Computed values

At the transition-state theory on RPBE//r²SCAN+rVV10 level, the reaction O-H* + GaCl3 → O-GaCl2* + HCl (first ligand exchange) on α-cristobalite SiO2(101) with 4.9 single silanols per nm² (1.63 nm² cell) (remark: r2SCAN+rVV10 missed its lab check on barriers) shows a log10 of the pseudo-first-order rate constant (s⁻¹) for reaction of a free site with the gas at 1 Torr and 300 °C of -4.6, a log10 of the pseudo-first-order rate constant (s⁻¹) for reaction of a free site with the gas at 1 Torr and 400 °C of -3.8, a log10 surface reaction rate constant (s⁻¹, from the adsorbed state, 100 °C) of -0.3, a log10 surface reaction rate constant (s⁻¹, from the adsorbed state, 200 °C) of 2.4, a log10 surface reaction rate constant (s⁻¹, from the adsorbed state, 300 °C) of 4.1 and a log10 surface reaction rate constant (s⁻¹, from the adsorbed state, 400 °C) of 5.3.